Computed values

| Compound | Symmetry | Case | measured | Method | Remark | Result |
|---|---|---|---|---|---|---|
| full-Heusler TiRu2Al(110) surface | - | 6.4 Å thick film | - | PET-MAD-S 1.6 (machine-learned potential) | - | surface energy 2.78 J/m2 |
| rhombohedral ordered In0.5Ga0.5P0.5Sb0.5(11-20) surface | R3m | 6.3 Å thick film | - | DFT-PBEsol | - | ionisation energy 4.90 eV |
| SiGe3O8 | P3m1 | - | - | PBEsol+D3(BJ) | doubtful: it includes the strain energy of another functional's geometry | energy of mixing ΔE_mix (reference states: SiO2 and GeO2, both in space group P63/mmc) 13.66 meV/atom |
| orthorhombic RhIrO4(100) surface | Cmmm | 12.8 Å thick film | - | MACE-MPA-0 (machine-learned potential) | - | surface energy 1.28 J/m2 |
| hexagonal La3AgSiS7 | P63 | - | - | DFT-r2SCAN | - | m_h* (harmonic average over directions) 1.287 m_0 |
| L12 Fe3Pt(111) surface | - | 6.4 Å thick film | - | PW91 | - | E_vac − E_F 4.68 eV |
| monoclinic ordered ZnSe0.5S0.25Te0.25 | Pm | - | - | PET-MAD-S 1.6 (machine-learned potential) | - | cell volume per atom 23.3 Å³/atom |
| rhombohedral Bi3SbI12 | R3 | - | - | PET-OMat-S+D3(BJ) (machine-learned potential) | - | cell volume per atom 41.7 Å³/atom |
| cubic tantalum(110) surface | Im-3m | 9.3 Å thick film | Ta (bcc, Im-3m): mean surface energy = 2.8 J/m² | r2SCAN+rVV10 | doubtful: it includes the strain energy of another functional's geometry | surface energy 2.78 J/m2 |
| tetragonal HfZrCu | I4mm | - | - | DFT-PBEsol | - | ΔE_f -0.15 eV atom⁻¹ |
| hexagonal diplatinum silicide(10-10) surface | P-62m | 5.6 Å thick film | Pt2Si (I4/mmm): work function = 5.6 eV | vdW-DF2 | - | E_vac − E_F 5.24 eV |
| tetragonal ordered Ge0.5SiSn0.5C(100) surface | I-4m2 | 6.9 Å thick film | - | r2SCAN+rVV10 | - | DOS within ~0.2 eV of E_F 0.221 states/eV per atom |